Simulation summary

Lead substituting for gallium in cubic GaInPt (#216) (substitution level 1/8) was studied in PET-MAD-S 1.6 (machine-learned potential), where its energy of substitution equals 0.68 eV. Fluorine substituting for oxygen in 2H delafossite AlAgO2 (substitution level 1/16) was studied in SevenNet-l3i5 (machine-learned potential), where its energy of substitution equals -0.46 eV.